Simulation summary

[PET-OMat-S (machine-learned potential)] La2 O9 V2 (space group C2/m): average volume per atom = 14 A^3/atom
[revPBE] Cd3 S4 Se2 Zn3 (space group P3m1): calculated minimum vertical band gap = 0.789 eV
[MACE-MPA-0 (machine-learned potential)] Mo1 N2 Ta1 (space group P-3m1): lowest optical phonon frequency at Γ (imaginary shown as negative) = 116.3 cm⁻¹
[PBE+D3(BJ)] AuCl (space group P42/ncm): lowest optical phonon frequency at Γ (imaginary shown as negative) = 26.61 cm⁻¹